{"formula": "PbLa2Br8", "sg": "C2/m", "xc": "r²SCAN+rVV10", "formation enthalpy [eV/atom]": -1.92}
{"formula": "C12H11ClN4O", "sg": "P-1, triclinic", "xc": "r²SCAN+rVV10 shifted to the HSE06 gap", "direct absorption onset at α = 1 μm⁻¹ [eV]": 3.93, "computed onset–gap separation (E_onset − E_gap) [eV]": 0.09, "direct absorption onset at α = 10 μm⁻¹ [eV]": 4.09, "α_direct at λ = 589 nm [per μm]": 0.00, "photovoltaic efficiency limit of a 0.5 μm film from direct optical transitions [%]": 0.1}
{"formula": "PuMoO6", "sg": "P21/c, monoclinic", "xc": "r²SCAN+U", "unsigned on-site spin magnetic moment (Pu, w/ SOC) [μ_B]": 1.49}
{"formula": "EuNi2Sb2", "sg": "I4/mmm, tetragonal", "xc": "DFT-r2SCAN", "formation enthalpy [eV/atom]": -0.59}
{"formula": "Rb2Ba3Cu2Sb2S10", "sg": "C2/m, monoclinic", "xc": "r²SCAN+rVV10", "valence-band separation E_v1 − E_v2 [eV]": 0.15}
{"formula": "AgHgInF6", "sg": "P42nm, tetragonal", "xc": "DFT-r2SCAN", "5p orbital population per In atom (occupied states)": 0.5, "occupied In 5p band centre relative to the VBM [eV]": -4.91, "2p orbital population per F atom (occupied states)": 5.6, "occupied F 2p band centre relative to the VBM [eV]": -4.13}
{"formula": "Ag2CoMnCl6", "sg": "R3, rhombohedral", "xc": "r²SCAN+U", "300 K effective density of valence-band states N_V [cm^-3]": 2.3e+20, "ΔE to next VB (same spin) [eV]": 0.00, "absolute energy difference between the majority- and minority-spin VBMs [eV]": 0.05}
{"formula": "Ti2NbSb", "sg": "P4/mmm, tetragonal", "xc": "DFT-r2SCAN", "C11 [GPa]": 210, "C12 [GPa]": 103, "C13 [GPa]": 79.6, "C33 [GPa]": 283, "C44 [GPa]": 74.1, "C66 [GPa]": 74.9}
{"formula": "Ni2FeGe", "sg": "P21/m, monoclinic", "xc": "DFT-r2SCAN", "Ni–Ge nearest-neighbor distance [angstrom]": 2.47, "first-neighbor distance r(Fe–Fe) [angstrom]": 2.48}
{"formula": "NbIr5Ga4", "sg": "P4/mmm, tetragonal", "xc": "DFT-r2SCAN", "V/N [A^3/atom]": 14.2}
{"formula": "Sm-type thulium", "experimental value": "Tm (hexagonal, P63/mmc): bulk modulus = 44.5 GPa", "xc": "DFT-r2SCAN", "remark": "4f moments left out", "logarithmic derivative of the magnetic moment with respect to volume": 0.49, "bulk modulus of elasticity [GPa]": 45.3}
{"formula": "Sc7C2Bi3", "sg": "Cmmm, orthorhombic", "xc": "DFT-r2SCAN", "net magnetic moment μ [μB per atom]": 0.00}